Computed values

When the point defect Cd_Hg (site 3 of 4) in Hg6SeTe5 in P2, no. 3 (sublattice concentration 1/12) is calculated with r2SCAN, the theoretical widest DOS gap near the Fermi level EF is 0.890 eV and the theoretical ε(lowest unoccupied) − ε(highest occupied) is 0.890 eV.
When In2AgMnSe4 in I-42m, no. 121 is calculated with HSE06, the maximum local spin moment is 4.493 μB.
We ran vdW-DF-cx on the point defect I_Se (next to 3 Hf) in ZrHf2S4Se2 in P3m1, no. 156 (sublattice concentration 1/8) (remark: doubtful) and found that its net μ_spin per cell is 0.005 μB and its maximum local spin moment is 0.001 μB.
When the (1 0 0) face of V3C in Pnma, no. 62 (film 8.2 angstroms in thickness) is calculated with PBEsol, the density of states within about 0.2 eV of the Fermi energy is 0.936 states/eV per atom.